compound, space group, system, method, remark, result
orthorhombic intermetallic TaCu₆Al₅, Cmmm, +1.6% biaxial strain in the (001) plane, optB86b-vdW, -, DOS within ~0.4 eV of EF 0.407 states/eV per atom
cubic intermetallic Nb₈Ta₃AlMo₄, Pm3̄m, -, TPSS, -, DOS within ~0.4 eV of EF 0.921 states/eV per atom
SnSi6C3Ge4, Cm, -1.5% uniaxial strain along [100], r2SCAN, -, DOS within ~0.4 eV of EF 0.156 states/eV per atom
orthorhombic intermetallic RuCu₃Al₈, C222, +1.2% biaxial strain in the (010) plane, r2SCAN, -, DOS within ~0.4 eV of EF 0.382 states/eV per atom; ⟨σ∥⟩ (tension positive) 1.803 GPa
triclinic C₄N₅Se₃, P1̄, -2% biaxial strain in the (001) plane, LDA, "doubtful: the average over energy may be far from the value at the Fermi level itself, and can even change the other way", DOS within ~0.4 eV of EF 0.183 states/eV per atom
orthorhombic intermetallic ZrNbCu₂Sn₄, Cmm2, P4mm order, PBEsol, -, DOS within ~0.4 eV of EF 0.343 states/eV per atom
orthorhombic Sr₂Y₄Au₄ZnAgIn₆, Imm2, -, HSE06, -, DOS within ~0.4 eV of EF 0.307 states/eV per atom
TaCoSi, Pnma, -, mBEEF, -, DOS within ~0.4 eV of EF 0.371 states/eV per atom
orthorhombic lead germanide (PbGe₁₁), C222, -, optB88-vdW, -, DOS within ~0.4 eV of EF 0.068 states/eV per atom
tetragonal intermetallic Hf₂MoCo₆Al₃, P4/mmm, -, PBEsol, doubtful, DOS within ~0.4 eV of EF 0.690 states/eV per atom; maximum local spin moment 1.191 μB
trigonal copper lead fluoride (CuPbF₆), P3̄, -, r2SCAN, -, DOS within ~0.4 eV of EF 0.227 states/eV per atom; maximum local spin moment 0.992 μB
triclinic C₂₀H₁₆Br₄InS₈Se₈, P1̄, -, r²SCAN+D3(BJ), -, DOS within ~0.4 eV of EF 0.068 states/eV per atom
Nb2Co8NiGa, P3m1, -, TM, -, DOS within ~0.4 eV of EF 1.230 states/eV per atom; electron spin polarization in an energy window around EF -29.05 %; maximum local spin moment 1.572 μB
tetragonal intermetallic Fe₂Pt₅Zn, I4/mmm, spins ferromagnetic, r2SCAN, -, DOS within ~0.4 eV of EF 0.643 states/eV per atom; electron spin polarization in an energy window around EF -23.12 %; maximum local spin moment 3.317 μB
hexagonal zirconium germanide (Zr₅Ge₃), P6₃/mcm, at 12 GPa, r2SCAN, -, DOS within ~0.4 eV of EF 0.446 states/eV per atom
trigonal vanadium zirconium sulfide (V₄ZrS₁₀), P3̄m1, -, HSE06, -, DOS within ~0.4 eV of EF 0.067 states/eV per atom; electron spin polarization in an energy window around EF 47.92 %; maximum local spin moment 1.233 μB